Calculated properties

Formula  Symmetry  Case  Theory  Remark  Result
PVS4  P-1, #2  S_i^{0} defect, cell size N_atoms = 36  r2SCAN+D3(BJ)  -  average DOS within approximately ±0.4 eV of the Fermi level 0.299 states/eV per atom; total spin magnetic moment of the cell 0.040 Bohr magnetons; maximum local spin moment 1.584 Bohr magnetons
TaMo2N3  P-31m, #162  (10-10) slab, film thickness 8.6 Å  HSE06 hybrid DFT  -  workfunction 3.7 eV
TiTa4Nb5  P4/mmm, #123  (101) slab, film thickness 9.6 Å  HSE06 hybrid DFT  -  computed bandgap 0.0 eV
ZnAlPS  R3m, #160  -  HISS  -  me* 0.35 mₑ
Ti2Si  P-62m, #189  -  WC  doubtful: it includes the strain energy of another functional's geometry  formation energy from the elements -0.7 eV atom⁻¹
WIr3Co2  -  (110) slab, ≈8-Å-thick layer with the outermost Co substituted by Ru, indices in the ordered crystal's lattice basis  GGA-PBEsol  -  mean NN distance 2.534 Å; vertical height h between the lowest and highest atoms 6.551 Å; distance from a substituent to the closest unsubstituted atom of the slab 2.474 Å
ZrRhCuSi2  I-4m2, #119  Ag_Cu defect, 1/5 substitution  HSE06 hybrid DFT  -  average DOS within approximately ±0.4 eV of the Fermi level 0.352 states/eV per atom
scheelite strontium tungsten oxide  I4_1/a, #88  Sc_W defect, 1/10 substitution  r2SCAN meta-GGA  -  total spin magnetic moment of the cell 3 Bohr magnetons; maximum local spin moment 0.836 Bohr magnetons
Ag6SbAsO8  P23, #195  -  HSE06 hybrid DFT  doubtful: it includes the strain energy of another functional's geometry  E_mix (ref. Ag3AsO4 and Ag3SbO4, both P-43n) 4.398 meV per atom
Mo3B2  P4/mbm, #127  Sc_Mo defect (6-fold site), 1/18 substitution  HSE12s  -  average DOS within approximately ±0.4 eV of the Fermi level 0.366 states/eV per atom
InCdTiCl6  P312, #149  (11-20) slab, film thickness 6.6 Å  HSE06 hybrid DFT  -  computed bandgap 3.0 eV
HgSb2S2Cl2  C2/m, #12  -  HSE06 hybrid DFT  doubtful: it relaxed to a cell whose proportions differ from the given one's by over 8%  cell volume per atom 31 Å³/atom